First-principles data

amorphous InGaZnO4 with a low mass density of 4.75 g cm⁻³, O atom (bonded to 3 In; 3.22 Å from the defect) at interstitial H (charge +1; as a hydroxyl; nearest metals In at 2.8 Å, In at 2.8 Å, Ga at 2.8 Å, In at 2.9 Å and Ga at 2.9 Å) / DFT (r2SCAN) (remark: not checked against measurements; a learned potential made the glass; without the cell's charged background, about 0.2 eV higher per unit of positive charge; with the core hole its sign may differ) / initial-state contribution to the O 1s binding energy shift from the average over O atoms in the defect-free film -0.07 eV / defect-induced initial-state shift in the O 1s binding energy of the same atom 0.20 eV